Calculated properties

Mn5Pt (space group Cmmm, #65) by AM05 (remark: doubtful: the run may have ended in a false, metastable or unconverged electronic or spin state) => net magnetic moment μ 0.0 μB/atom